First-principles data

Formula, Symmetry, Case, Theory, Result
MgCuAgI4, Aem2, -, HSE06 hybrid DFT, V/N 36 Å3/atom
yttrium orthoarsenate, P21/c, -, DFT (PBEsol), conduction-band effective mass 0.47 mₑ
hexagonal tantalum disilicide, -, +1% uniaxial deformation along [11-20], DFT (PBEsol), density of electronic states g(E) within roughly 0.2 eV on either side of the Fermi level 0.364 states/eV per atom; strain energy per atom 1.537 meV atom⁻¹; applied uniaxial stress (σ > 0 for tension) 3.509 GPa
Ag3SeH, Pm-3m, -, DFT (PBEsol), frequency of the lowest Γ-point optical mode (negative values denote imaginary frequencies) -111.9 cm-1